Simulation summary

At the derived from first-order quasi-harmonic phonons in HSE06 (with r2SCAN's k-mesh correction) level, BeO8Si2Zn3 (C2, no. 5) shows a HSE06-calculated strength of the thermoelastic relaxation at room temperature of 2.11 parts per thousand.